First-principles data

Task: estimate the B3LYP-D4/C-PCM with no outer waters result for aqueous [Pd(C3H2O4)(OH)(H2O)]⁻ (square planar, singlet, ligand bound by 2 carboxyl O; ligand, in any protonation state: malonate).
Answer: shortest bond length from Pd to the ligand's carboxyl O 2.006 Å, longest bond length from Pd to the ligand's carboxyl O 2.039 Å, bond length from Pd to hydroxide 1.984 Å and bond length from Pd to water 2.096 Å